{"compound": "cubic BN (F-43m) with Ge on 6.25% of the N sites (5.3×10²¹ cm⁻³)", "system": "periodic array of neutral dopants, at the undoped r2SCAN lattice, site symmetry -43m, no spin-orbit coupling", "method": "LAK on r2SCAN geometries", "remark": "not checked against measurements; another form is close in energy, and other methods may prefer it; its carriers are neither clearly free nor bound; the valence band edge is ill-defined", "theoretical mean energy of the minority-spin Ge p level in the gap (above the valence band edge) [eV]": 1.96, "theoretical bottom of the minority-spin Ge p level in the gap (above the valence band edge) [eV]": 1.58, "theoretical top of the minority-spin Ge p level in the gap (above the valence band edge) [eV]": 2.43, "filling of the minority-spin Ge p level in the gap [%]": 69, "share on Ge of the minority-spin Ge p level in the gap [%]": 35}